{"compound": "rhombohedral CGePb2", "space_group": "R3m", "method": "r²SCAN", "E_f [eV/atom]": 0.95}
{"compound": "orthorhombic MgTa2O6 (magnesium tantalate)", "space_group": "Imm2", "method": "r2SCAN+D3(BJ)", "remark": "doubtful: it includes the strain energy of another functional's geometry", "E_f [eV/atom]": -3.07}
{"compound": "VRu3", "space_group": "Pm-3m", "method": "MACE-MPA-0 (machine-learned potential)", "E_f [eV/atom]": -0.07}
{"compound": "La2PtAu", "space_group": "Amm2", "method": "HSE", "remark": "doubtful: it includes the strain energy of another functional's geometry", "E_f [eV/atom]": -1.05}
{"compound": "orthorhombic Ag2S2SnTe", "space_group": "Imm2", "method": "r²SCAN", "E_f [eV/atom]": -0.27}
{"compound": "Ba2Zn2SiGa", "space_group": "P-6m2", "method": "GGA-PBEsol", "E_f [eV/atom]": -0.35}
{"compound": "orthorhombic AsBi3Ga2In2", "space_group": "Pmm2", "method": "PET-OMat-S (machine-learned potential)", "E_f [eV/atom]": 0.00}
{"compound": "orthorhombic Au2GeSnSr", "space_group": "Imm2", "method": "PET-OMat-S (machine-learned potential)", "E_f [eV/atom]": -0.51}
{"compound": "orthorhombic Ru3Sc2Si3Ti", "space_group": "Amm2", "method": "AM05", "E_f [eV/atom]": -0.94}
{"compound": "monoclinic MoNb", "space_group": "C2/m", "method": "MACE-MPA-0 (machine-learned potential)", "E_f [eV/atom]": -0.09}
{"compound": "trigonal AsCaMg2Sb", "space_group": "P3m1", "method": "LDA", "E_f [eV/atom]": -0.86}
{"compound": "BeZn2S3", "space_group": "Imm2", "method": "vdW-DF3-opt2", "E_f [eV/atom]": -1.01}
{"compound": "trigonal NaRbS4Ta2", "space_group": "P-3m1", "method": "GGA-PBEsol", "E_f [eV/atom]": -1.21}
{"compound": "rhombohedral NiPdPtSi3", "space_group": "R3m", "method": "r2SCAN+rVV10", "E_f [eV/atom]": -0.38}
{"compound": "A15 Mo3Pt", "space_group": "Pm-3n", "method": "LDA", "remark": "doubtful: it includes the strain energy of another functional's geometry", "E_f [eV/atom]": -0.11}
{"compound": "BaHfSb2O8", "space_group": "C2/m", "method": "r²SCAN", "remark": "doubtful: two programs disagree under PBEsol", "E_f [eV/atom]": -2.25}
{"compound": "trigonal Ag2LaP2Sr", "space_group": "P-3m1", "method": "PET-MAD-S 1.6 (machine-learned potential)", "E_f [eV/atom]": -0.90}
{"compound": "B2Al2PAs3", "space_group": "Cm", "method": "LDA", "remark": "doubtful: it includes the strain energy of another functional's geometry", "E_f [eV/atom]": -0.07}
{"compound": "tetragonal NTa2Zr", "space_group": "P4/nmm", "method": "PET-OMAD-S (machine-learned potential)", "E_f [eV/atom]": -0.96}
{"compound": "Sn2Ge3C5Si2", "space_group": "P1", "method": "GGA-PBEsol", "E_f [eV/atom]": 0.61}
{"compound": "tetragonal ClKLi2Se", "space_group": "I4mm", "method": "GGA-PBEsol", "E_f [eV/atom]": -1.47}
{"compound": "orthorhombic PtTa", "space_group": "Cmcm", "method": "PET-OMat-S (machine-learned potential)", "E_f [eV/atom]": -0.59}
{"compound": "rhombohedral Ba2CuSi", "space_group": "R3m", "method": "GGA-PBEsol", "E_f [eV/atom]": -0.29}
{"compound": "Sn2Ta3SbO12", "space_group": "P1", "method": "HSE", "E_f [eV/atom]": -2.27}